Computed values

ZrMo₂SiC₄ (space group No. 156) was studied in MS-PBEl, where its electronic density of states near the Fermi level (within about 0.2 eV) equals 0.315 states/eV per atom. Within PET-OMAD-S (machine-learned potential), Sr2Cu2GaGe3 (space group Amm2) is found to have an average volume per atom of 20 Å3/atom. Within r²SCAN, the strontium aluminum indium oxide Sr₆AlInO₂ (space group No. 225) (biaxial ε_∥ = +0.75%, (001) plane) is found to have an electronic density of states near the Fermi level (within about 0.2 eV) of 0.852 states/eV per atom, an E_strained − E_unstrained of 0.316 meV/atom and an average in-plane normal stress (+ tensile, − compressive) of 0.305 GPa. Within HSE12+SOC, the cesium magnesium iodide CsMg₂I₅ (space group No. 5) is found to have a calculated E_gap of 4.6 eV. Within r²SCAN, the magnesium nickel oxide MgNi₂O₃ (space group No. 12) is found to have an average volume per atom of 9 Å3/atom. Within MACE-MPA-0 (machine-learned potential), Nb15Sn (space group Pm-3m) is found to have a bulk elastic modulus of 172 GPa. Within PBEsol, intermetallic HfNiGa (space group No. 189) (biaxial ε_∥ = -1.5%, (0001) plane) is found to have a calculated E_gap of 0.0 eV. Within sX-LDA, RhPS (space group No. 31) is found to have a calculated E_gap of 0.9 eV. TaTi2S2Se4 (space group Cm) was studied in vdW-DF-cx, where its calculated E_gap equals 0.0 eV. VCoSi (space group Pnma) (+3.6% shear strain between [100] and [010]) was studied in PBEsol, where its calculated E_gap equals 0.0 eV. In2BiP (space group P-4m2) was studied in PBEsol+D3, where its average volume per atom equals 30 Å3/atom. the calcium zinc oxide CaZn₂O₃ (space group No. 71) was studied in PBEsol (remark: without LO-TO splitting), where its highest Γ-point phonon frequency equals 628 cm-1.